Simulation summary

Within HSE06, Cs$_{2}$Cr$_{4}$O$_{13}$ in P2$_{1}$/c is found to have a theoretical energy gap of 3.24 eV.
Within HSE06, Na$_{2}$CdSnBr$_{6}$ in R3 is found to have a theoretical energy gap of 3.06 eV.
Within r²SCAN, Y$_{4}$RuIr in C2/c is found to have a theoretical energy gap of 0.00 eV.
InGaSn in I4mm was studied in r²SCAN, where its theoretical energy gap equals 0.00 eV.
PdPt$_{3}$Ga$_{4}$ in R3 was studied in r²SCAN, where its theoretical energy gap equals 0.00 eV.
C$_{3}$H$_{8}$Cl$_{5}$N$_{2}$NaO$_{2}$Os in P$\bar{1}$ was studied in HSE06, where its theoretical energy gap equals 1.76 eV.
Cs$_{2}$TeI$_{4}$Br$_{2}$ in I4/mmm was studied in HSE06, where its theoretical energy gap equals 1.85 eV.
Cs$_{3}$LaI$_{6}$ in P4$_{2}$/m was studied in HSE06, where its theoretical energy gap equals 4.23 eV.
Mg$_{30}$CoFeO$_{32}$ in P4/mmm was studied in HSE06, where its theoretical energy gap equals 3.25 eV.
Cs$_{2}$PdNp$_{3}$O$_{12}$ in R$\bar{3}$m was studied in r²SCAN+U, where its theoretical energy gap equals 1.37 eV.
Cs$_{2}$RbAl$_{3}$F$_{12}$ in R$\bar{3}$m was studied in r²SCAN, where its theoretical energy gap equals 8.00 eV.
Within HSE06, Na$_{5}$IO$_{4}$Cl$_{2}$ in Amm2 is found to have a theoretical energy gap of 4.66 eV.
BaSrBiInO$_{6}$ in P4$_{2}$/nnm was studied in HSE06, where its theoretical energy gap equals 1.70 eV.
Within r²SCAN, RaMg$_{3}$Pb$_{2}$ in C2/m is found to have a theoretical energy gap of 0.00 eV.
ZnSnSbP in I2$_{1}$2$_{1}$2$_{1}$ was studied in HSE06, where its theoretical energy gap equals 0.52 eV.
Within r²SCAN, Cs$_{3}$IrH$_{6}$ in Fm$\bar{3}$m is found to have a theoretical energy gap of 3.21 eV.
Within GW (G0W0 from r²SCAN), ZnP$_{4}$ in P4$_{1}$2$_{1}$2 is found to have a theoretical energy gap of 1.52 eV.
Cs$_{2}$SrCaF$_{6}$ in P4/mmm was studied in HSE06, where its theoretical energy gap equals 8.67 eV.
Within HSE06, Zn3MnTe4 in P-43m is found to have a theoretical energy gap of 2.34 eV.
Cs$_{2}$Mo$_{4}$O$_{13}$ in P$\bar{1}$ was studied in HSE06, where its theoretical energy gap equals 4.62 eV.
Within HSE06, K$_{2}$MnU$_{2}$Te$_{6}$ in C2/m is found to have a theoretical energy gap of 1.51 eV.
Within HSE06, In$_{3}$SCl$_{7}$ in P3m1 is found to have a theoretical energy gap of 3.96 eV.
CuZnAs$_{2}$O$_{7}$ in P2$_{1}$/c was studied in HSE06, where its theoretical energy gap equals 4.22 eV.
Within HSE06, AgMnTe$_{2}$ in Ibam is found to have a theoretical energy gap of 0.00 eV.
Within HSE06, C14H10O5 in P-1 is found to have a theoretical energy gap of 3.97 eV.
Within HSE06, SrAuAs in P6$_{3}$/mmc is found to have a theoretical energy gap of 0.00 eV.
Tl$_{2}$Cu$_{2}$TeO$_{6}$ in C2/m was studied in r²SCAN, where its theoretical energy gap equals 1.40 eV.
RbPdCr$_{2}$O$_{8}$ in P$\bar{3}$ was studied in HSE06, where its theoretical energy gap equals 1.71 eV.
Sn$_{2}$O$_{3}$ in R$\bar{3}$ was studied in GW (G0W0 from r²SCAN), where its theoretical energy gap equals 4.01 eV.
Within HSE06, K$_{2}$CdZnAs$_{2}$ in Ibam is found to have a theoretical energy gap of 1.08 eV.
Within r²SCAN, TaIr$_{3}$Ga$_{2}$ in P4/mmm is found to have a theoretical energy gap of 0.00 eV.
Within HSE06, LaIr$_{2}$GaSi in I4mm is found to have a theoretical energy gap of 0.00 eV.